Ti₃B₄Sb in P6̄m2, #187 | DFT-PBEsol | intrinsic (phonon-limited) resistivity along the easy transport direction at room temperature 14.51 micro-ohm cm | electrical resistivity anisotropy ratio (max/min) 2.55 | resistivity due to phonon scattering at 77 K, calculated with Ziman's formula 2.30 micro-ohm cm | relative temperature coefficient of the electron-phonon resistivity, d(ln ρ)/dT, at room temperature 0.41 % per K | Drude scattering time τ at room temperature 16.6 fs | PBEsol plasma energy 4.03 eV
ZrCuSi in P4/nmm, #129 | DFT-r2SCAN | intrinsic (phonon-limited) resistivity along the easy transport direction at room temperature 11.26 micro-ohm cm | electrical resistivity anisotropy ratio (max/min) 1.21 | electrical resistivity due to phonon scattering at 77 K, calculated with Ziman's formula and the r2SCAN functional 1.37 micro-ohm cm | temperature coefficient of the phonon-limited resistivity at room temperature in r2SCAN 0.39 % per K | Drude relaxation time at room temperature (r2SCAN) 18.4 fs | intraband plasma energy at the r2SCAN level 4.72 eV
MgAl2Ge2 in P-3m1 | DFT-PBEsol | intrinsic (phonon-limited) resistivity along the easy transport direction at room temperature 64.37 micro-ohm cm | electrical resistivity anisotropy ratio (max/min) 1.00 | resistivity due to phonon scattering at 77 K, calculated with Ziman's formula 12.45 micro-ohm cm | relative temperature coefficient of the electron-phonon resistivity, d(ln ρ)/dT, at room temperature 0.35 % per K | Drude scattering time τ at room temperature 9.7 fs | PBEsol plasma energy 2.81 eV
Lu2Os in I4/mmm | DFT-PBEsol | intrinsic (phonon-limited) resistivity along the easy transport direction at room temperature 6.45 micro-ohm cm | electrical resistivity anisotropy ratio (max/min) 2.06
Ni₂AlSi₃ in P4̄m2, #115 | DFT-PBEsol | intrinsic (phonon-limited) resistivity along the easy transport direction at room temperature 5.83 micro-ohm cm | electrical resistivity anisotropy ratio (max/min) 1.04 | resistivity due to phonon scattering at 77 K, calculated with Ziman's formula 0.51 micro-ohm cm | relative temperature coefficient of the electron-phonon resistivity, d(ln ρ)/dT, at room temperature 0.42 % per K | Drude scattering time τ at room temperature 22.9 fs | PBEsol plasma energy 6.01 eV
ThRu₃C in Pm3̄m, #221 | DFT-PBEsol | intrinsic (phonon-limited) resistivity along the easy transport direction at room temperature 10.69 micro-ohm cm | electrical resistivity anisotropy ratio (max/min) 1.00 | resistivity due to phonon scattering at 77 K, calculated with Ziman's formula 1.53 micro-ohm cm | relative temperature coefficient of the electron-phonon resistivity, d(ln ρ)/dT, at room temperature 0.37 % per K | Drude scattering time τ at room temperature 19.3 fs | PBEsol plasma energy 4.87 eV
LiCa₂Pd₂ in Immm, #71 | DFT-PBEsol | intrinsic (phonon-limited) resistivity along the easy transport direction at room temperature 4.52 micro-ohm cm | electrical resistivity anisotropy ratio (max/min) 1.95 | resistivity due to phonon scattering at 77 K, calculated with Ziman's formula 1.13 micro-ohm cm | relative temperature coefficient of the electron-phonon resistivity, d(ln ρ)/dT, at room temperature 0.36 % per K | Drude scattering time τ at room temperature 31.5 fs | PBEsol plasma energy 4.92 eV
HfZr₂N₃ in I4/mmm, #139 | DFT-PBEsol | intrinsic (phonon-limited) resistivity along the easy transport direction at room temperature 11.88 micro-ohm cm | electrical resistivity anisotropy ratio (max/min) 1.50 | electrical resistivity of a square nanowire 8 nm wide at room temperature 20.0 micro-ohm cm
HfMoTe in P4/nmm | DFT-r2SCAN | intrinsic (phonon-limited) resistivity along the easy transport direction at room temperature 51.16 micro-ohm cm | electrical resistivity anisotropy ratio (max/min) 4.83 | electrical resistivity due to phonon scattering at 77 K, calculated with Ziman's formula and the r2SCAN functional 12.49 micro-ohm cm | temperature coefficient of the phonon-limited resistivity at room temperature in r2SCAN 0.35 % per K | Drude relaxation time at room temperature (r2SCAN) 11.5 fs | intraband plasma energy at the r2SCAN level 2.48 eV
LaPdCuSi₂ in I4̄m2, #119 | DFT-PBEsol | intrinsic (phonon-limited) resistivity along the easy transport direction at room temperature 9.87 micro-ohm cm | electrical resistivity anisotropy ratio (max/min) 1.67 | resistivity due to phonon scattering at 77 K, calculated with Ziman's formula 2.08 micro-ohm cm | relative temperature coefficient of the electron-phonon resistivity, d(ln ρ)/dT, at room temperature 0.37 % per K | Drude scattering time τ at room temperature 13.1 fs | PBEsol plasma energy 5.26 eV
LaPd₂Al₃ in P6/mmm, #191 | DFT-r2SCAN | intrinsic (phonon-limited) resistivity along the easy transport direction at room temperature 14.36 micro-ohm cm
Hf3N2S in P-6m2 | DFT-PBEsol | intrinsic (phonon-limited) resistivity along the easy transport direction at room temperature 16.92 micro-ohm cm | electrical resistivity anisotropy ratio (max/min) 2.24 | resistivity due to phonon scattering at 77 K, calculated with Ziman's formula 3.26 micro-ohm cm | relative temperature coefficient of the electron-phonon resistivity, d(ln ρ)/dT, at room temperature 0.41 % per K | Drude scattering time τ at room temperature 17.7 fs | PBEsol plasma energy 3.21 eV